OH-terminated m-ZrO₂(1̄11) (4.5 bridging OH nm⁻²), surface Zr atom (bonded to 6 O, and to O of the adsorbate; 1.2 Å below the adsorbate-free surface's top heavy atom) beside reacted EtCOOH (split into C3H5O2 (on Zr) and H (on O)), surface coverage 0.75 nm⁻²
functional: r²SCAN ΔSCF on r²SCAN+rVV10 geometries
remark: its lab check passed, but had no case like this; its calibration, in a metal, may not carry over; other products may be lower; less sure for a transition metal in a compound
zirconium 3d5/2 ionisation energy referred to the adsorbate-free surface's vacuum level after calibration against a single measured line: 186.42 eV

gaseous zirconium tetrachloride (ZrCl4), Zr atom (bonded to 4 Cl), molecule in isolation
functional: RPBE ΔSCF on r²SCAN+rVV10 geometries
remark: its lab check passed, but lacked some of these elements; its calibration, in a metal, may not carry over; less sure for a transition metal in a compound
zirconium 3d5/2 ionisation energy referred to the vacuum level and calibrated against one measured line: 188.99 eV

α-cristobalite SiO2(101) with 4.9 single silanols per nm², Zr atom (in C9H17N2O3Zr; bonded to 2 N and 5 C, and to O of the surface) of the adsorbed product of the step O-Zr(C5H5)(NMe2)2* + O3 → O-Zr(C5H5)(NMe2)(NMeCH2-OOOH)* (earlier: ZrCp(NMe2)3 binds at O-H and loses NMe2 as HNMe2), coverage 0.61 per nm²
functional: PBEsol ΔSCF on r²SCAN+rVV10 geometries
remark: its lab check passed, but had no case like this; its calibration, in a metal, may not carry over; the product may have lower forms; less sure for a transition metal in a compound
zirconium 3d5/2 ionisation energy referred to the adsorbate-free surface's vacuum level after calibration against a single measured line: 186.50 eV

Si₀.₅Ge₀.₅(100)-(2×1):H with one H per dimer atom, Zr atom (in C6H18N3Zr; bonded to 3 N, and to Si of the surface) of the adsorbed product of the step Si-H* + Zr(NMe2)4 → Si-Zr(NMe2)3* + HNMe2, surface coverage 0.82 nm⁻²
functional: r²SCAN ΔSCF on r²SCAN+rVV10 geometries
remark: its lab check passed, but had no case like this; one random arrangement of the alloy; its calibration, in a metal, may not carry over; the product may have lower forms; less sure for a transition metal in a compound
zirconium 3d5/2 ionisation energy referred to the adsorbate-free surface's vacuum level after calibration against a single measured line: 185.05 eV